Calculated properties

[WC] hexagonal ordered Ni₂Si₀.₅Ge₀.₅ (P6̄m2): DOS within ~0.2 eV of EF = 0.583 states/eV per atom
[GGA-PBE] monoclinic ZrTiV₂N₄ (P2/m), +2.4% biaxial strain in the (001) plane (remark: doubtful): DOS within ~0.2 eV of EF = 0.590 states/eV per atom, E_strained − E_unstrained = 16.47 meV atom⁻¹, average in-plane stress (tensile positive) = 11.18 GPa
[LDA (VWN)] monoclinic ZrTiGe₂Si₂ (C2), +2% biaxial strain in the (001) plane: DOS within ~0.2 eV of EF = 0.364 states/eV per atom
[r2SCAN+SOC] α-Sn (remark: doubtful): DOS within ~0.2 eV of EF = 0.035 states/eV per atom
[revTPSS] cubic SrVO₃ (Pm3̄m), on the lattice of SrMoO3: DOS within ~0.2 eV of EF = 0.354 states/eV per atom, spin polarization near the Fermi level = 87.34 %, highest spin magnetic moment among all atomic sites = 0.981 Bohr magnetons
[GGA-PBE] cubic FePtNiGa (F4̄3m): DOS within ~0.2 eV of EF = 0.948 states/eV per atom, Fermi-surface average of vF = 2.900 10⁵ m/s, spin polarization near the Fermi level = -50.81 %, highest spin magnetic moment among all atomic sites = 2.949 Bohr magnetons
[r²SCAN] tetragonal TaNb₃C₂N₂ (I4/mmm): DOS within ~0.2 eV of EF = 0.403 states/eV per atom
[GGA-PBEsol] cubic Pt₇Sb (Fm3̄m) (remark: doubtful): DOS within ~0.2 eV of EF = 1.088 states/eV per atom